the aqueous cleavage of the Si-N bond of Si(OSiH3)(NH2)2-NHSiH3 (a cluster model of silicon oxynitride) by H3PO4 with H3O⁺, 3 further explicit waters, etchant at 1 mol/L, its parts already together, associative path; ωB97M-V/C-PCM//B3LYP-D4 (remark: this method missed its lab check); Gibbs energy of the sixth intermediate relative to the separated reactants (adduct, 25 °C): -109.5 kJ/mol; Gibbs energy of the seventh transition state relative to the separated reactants (Si-N breaks, 25 °C): -70.2 kJ/mol; Gibbs energy of the product complex relative to the separated reactants (25 °C): -104.6 kJ/mol